DFT results

Calculations on tetragonal lithium yttrium fluoride with HSEsol (remark: the highest polar mode's) yield a ν_TO(Γ) of 441 cm⁻¹.
With vdW-DF3-opt2, we obtain for cubic gallium(III) nitride a ν_TO(Γ) of 529 cm⁻¹. In the lab, GaN (F-43m) shows a zone-centre TO phonon of 555 cm⁻¹ (zincblende, 298 K, Raman).